Calculated properties

Calculations on Ni$_{40}$B$_{16}$P (P1) (no spin) with r2SCAN yield a formation energy from the elements of -0.26 eV/atom.
With r2SCAN+rVV10, we obtain for Hg2CdTeSe2 (Imm2) a formation energy from the elements of -0.34 eV/atom.